Simulation summary

Formula & Functional & Remark & Net moment [μB/atom] & measured \\
\hline
α-BiFeO$_{3}$ & DFT-PBE & not the ground state & 0.80 & BiFeO3 (perovskite): saturation moment per atom 0.01 μB (in a saturating field, 5 K, weak ferromagnetism of canted antiferromagnet, epitaxial film, SQUID magnetometry) \\